Simulation summary

SiO2(101) surface (α-cristobalite) bearing 4.9 OH/nm² as single silanols, reaction O-H* + Si(nPr)Cl3 → O-SiCl3* + C3H8 (first ligand exchange), 1.63 nm² cell by transition-state theory on rev-vdW-DF2//r2SCAN+rVV10 (remark: r2SCAN+rVV10 missed its lab check on barriers) → log10(k/s⁻¹) from the adsorbed state at 300 °C -4.3, log10(k/s⁻¹) from the adsorbed state at 400 °C -2.0
otherwise H-terminated Si(111), reaction Cl* + H* → HCl(g) (recombinative desorption) at two neighbouring top atoms (Si-Cl and Si-H), 1.15 nm² cell by transition-state theory on rev-vdW-DF2//r2SCAN+rVV10 (remark: r2SCAN+rVV10 missed its lab check on barriers; the saddle may be that of another motion) → log10[k(400 °C)/s⁻¹] -7.2, log10[k(600 °C)/s⁻¹] -2.2, log10[k(800 °C)/s⁻¹] 0.9, log10[k(1000 °C)/s⁻¹] 3.1